First-principles data

Rh2AuSn2 (space group P4/mbm, No. 127) | r2SCAN | heat of formation: -0.33 eV per atom
Pd8ZnSb2 (space group C2/m) | r2SCAN | mean imaginary part of the interband dielectric function from 800 to 2500 nm: 37